Task: estimate the PBE0-D3(BJ)//ωB97X-D3(BJ) result for the dissociation of gaseous WF₄(OH) into WF₄ and OH (remark: not checked against measurements).
Answer: bond dissociation energy at 0 K 4.04 eV

Q: What does ωB97M-V//ωB97X-D3(BJ) give for the AlO + Cl channel of gas-phase AlOCl dissociation (remark: not checked against measurements)?
A: The bond dissociation energy at 0 K is 4.37 eV.

Q: What does B2GP-PLYP-D3(BJ)//ωB97X-D3(BJ) give for the gas-phase dissociation WCp(CO)2 → W(CO)2 + Cp (remark: not checked against measurements; a ground state's spin is unsure)?
A: The bond dissociation energy at 0 K is 4.95 eV.

Q: What does B2GP-PLYP-D3(BJ)//ωB97X-D3(BJ) give for the NiCl + Cl channel of gas-phase NiCl₂ dissociation (remark: not checked against measurements; spin-contaminated; an electronic state is unsure)?
A: The bond dissociation energy at 0 K is 4.28 eV.

Q: What does PBE0-D3(BJ)//ωB97X-D3(BJ) give for the NbO₂ + Br channel of gas-phase NbO₂Br dissociation (remark: not checked against measurements)?
A: The bond dissociation energy at 0 K is 4.05 eV.

Q: What does B2GP-PLYP-D3(BJ)//ωB97X-D3(BJ) give for the gas-phase dissociation TaCpCl4 → TaCpCl3 + Cl (remark: not checked against measurements)?
A: The bond dissociation energy at 0 K is 3.45 eV.

Q: What does ωB97M-V//ωB97X-D3(BJ) give for the gas-phase dissociation AlOBr → AlBr + O (remark: not checked against measurements)?
A: The bond dissociation energy at 0 K is 4.20 eV.

Task: estimate the CCSD(T)//ωB97X-D3(BJ) result for the gas-phase dissociation InCl(OEt) → In(OEt) + Cl (remark: not checked against measurements).
Answer: bond dissociation energy at 0 K 1.94 eV

Task: estimate the PBE0-D3(BJ)//ωB97X-D3(BJ) result for the gas-phase dissociation PH(SiH3) → PH + SiH3 (remark: not checked against measurements).
Answer: bond dissociation energy at 0 K 2.81 eV

Q: What does B2GP-PLYP-D3(BJ)//ωB97X-D3(BJ) give for the gas-phase dissociation IrMeF2 → IrMeF + F (remark: not checked against measurements; a ground state's spin is unsure)?
A: The bond dissociation energy at 0 K is 4.49 eV.

Q: What does CCSD(T)//ωB97X-D3(BJ) give for the gas-phase dissociation nPr → C3H6 + H (parent molecule: propyl radical) (remark: not checked against measurements)?
A: The bond dissociation energy at 0 K is 1.37 eV.

Task: estimate the B2GP-PLYP-D3(BJ)//ωB97X-D3(BJ) result for the Mo(CF₃)F₄ + F channel of gas-phase Mo(CF₃)F₅ dissociation (remark: not checked against measurements).
Answer: bond dissociation energy at 0 K 3.48 eV